DFT results

1. chalcopyrite As₂SnZn in No. 122, point defect Mg_{Zn}, 1/8 substitution: DFT-r2SCAN a 5.895 angstrom, c-axis length 11.78 angstrom, average of the 4 shortest interatomic distances from the doping site 2.577 angstrom, volume change per atom 1.138 %
2. Hg₂SeTe₅Zn₄ in No. 156: DFT-r2SCAN a 4.369 angstrom, c-axis length 21.63 angstrom
3. CdHgSTe in No. 160, point defect P_{S}, 1/7 substitution: DFT-r2SCAN a 4.384 angstrom, c-axis length 21.88 angstrom, average of the 4 shortest interatomic distances from the doping site 2.483 angstrom, volume change per atom -0.661 %
4. Rh₄RuV₃ in No. 38: DFT-r2SCAN a 4.288 angstrom, b-axis length 5.373 angstrom, c-axis length 9.322 angstrom
5. MoSe₃TeV in No. 156, point defect Sb_{V}, 1/4 substitution: rev-vdW-DF2 a 3.459 angstrom, c-axis length 12.91 angstrom, average of the 6 shortest interatomic distances from the doping site 2.725 angstrom, volume change per atom 4.426 %
6. Al₂Pd in No. 62, point defect Li_{Pd}, 1/8 substitution: DFT-r2SCAN a 5.474 angstrom, b-axis length 4.118 angstrom, c-axis length 8.095 angstrom, average of the 12 shortest interatomic distances from the doping site 2.779 angstrom, volume change per atom 1.907 %
7. La3BiO6 in R-3: DFT-PBEsol a 10.18 angstrom, c-axis length 11.87 angstrom
8. Ba2LiOsO6 in Fm-3m, S substituting for O, 4.17% S: DFT-r2SCAN a 8.183 angstrom, average distance from the dopant site to its nearest neighbor 2.265 angstrom, volume change per atom 3.395 %